First-principles data

Within LDA, perovskite-type SrTiO<sub>3</sub> in which calcium replaces 6 of the strontium atoms in 8 formula units (one quasi-random cell, stress-free, space group P42mc, pseudocubic axes a ≤ b ≤ c) (remark: not checked against measurements) is found to have a lattice constant a of 3.783 Å, a lattice constant b of 3.783 Å, a lattice constant c of 3.828 Å and a volume per formula unit of 54.77 Å³. Within HSE06, cation-codoped polar orthorhombic ZrO<sub>2</sub> containing Sc (12.5% of cation sites) and Ta (12.5% of cation sites) (stress-free, one quasi-random Zr24Sc4Ta4O64 cell) (remark: not checked against measurements) is found to have a lattice constant a of 5.249 Å, a lattice constant b of 5.025 Å and a lattice constant c of 5.059 Å. Within LDA, perovskite CaTiO3 ((001) film at +1% biaxial strain, space group P21, pseudocubic axes a ≤ b) (remark: not checked against measurements; its symmetry isn't settled) is found to have a lattice constant a of 3.805 Å, a lattice constant b of 3.805 Å, a lattice constant c of 3.746 Å, a volume per formula unit of 54.22 Å³, a mean bond angle at the anions that join octahedra of 153.4 degrees and a largest deviation of a cell angle from 90° of 1.2 degrees. Within LDA, wz-AlN:Zn,Ti with 16.7% Zn and 16.7% Ti as percentages of all cation sites ((0001) film at +2% biaxial strain, one quasi-random Al32Zn8Ti8N48 cell) (remark: not checked against measurements) is found to have a lattice constant a of 3.205 Å and a lattice constant c of 4.887 Å. Within PBEsol, CsCl-type ScAg is found to have a lattice constant a of 3.3826 Å. Experimentally, it has a = 3.412 Å (CsCl type, 298 K). polar orthorhombic Hf<sub>0.5</sub>Zr<sub>0.5</sub>O<sub>2</sub> (space group 29) with cation-site Ca at 3.12% and compensating O vacancies on 1.56% of the O sublattice ((111) film at -1% biaxial strain, one quasi-random Zr16Hf15CaO63 cell) was studied in r²SCAN+rVV10 (remark: not checked against measurements), where its lattice constant a equals 5.229 Å, its lattice constant b equals 5.031 Å and its lattice constant c equals 5.068 Å. Within PBEsol, tetragonal indium monobismuthide [No. 129] (remark: without dispersion, so weakly bound layers or chains may lie too far apart) is found to have a lattice constant a of 4.881 Å and a lattice constant c of 4.916 Å. Measurements on it find a = 5 Å (tetragonal PbO (B10) type, X-ray diffraction). Within LDA, r-TiO<sub>2</sub> (rutile phase) ((100) film clamped to the lattice of RhO2, space group Pnn2, the ideal rutile cell's axes) (remark: not checked against measurements) is found to have a lattice constant a of 4.532 Å, a lattice constant b of 4.428 Å, a lattice constant c of 3.061 Å and a volume per formula unit of 30.72 Å³. wurtzite GaN with Gd on 16.7% of the cation sites (stress-free, one quasi-random Ga40Gd8N48 cell) was studied in r²SCAN (remark: not checked against measurements), where its lattice constant a equals 3.298 Å and its lattice constant c equals 5.280 Å. Within LDA, perovskite-type SrHfO<sub>3</sub> in which calcium replaces 4 of the strontium atoms in 8 formula units (one quasi-random cell, stress-free, space group Pm, pseudocubic axes a ≤ b ≤ c) (remark: not checked against measurements) is found to have a lattice constant a of 3.983 Å, a lattice constant b of 3.988 Å, a lattice constant c of 4.000 Å and a volume per formula unit of 63.51 Å³. Within LDA, Y-doped layered hexagonal Al<sub>0.75</sub>Sc<sub>0.25</sub>N (8.33% of cation sites, layers held flat) (clamped to the wurtzite phase's (0001) plane at -2% biaxial strain, one quasi-random Al32Sc12Y4N48 cell) (remark: not checked against measurements) is found to have a lattice constant a of 3.200 Å and a lattice constant c of 4.580 Å. zinc blende GaN co-doped with 8.33% Zn and 4.17% Ta on the cation sites (stress-free, one quasi-random Ga42Zn4Ta2N48 cell) was studied in LDA (remark: not checked against measurements), where its lattice constant a equals 4.480 Å.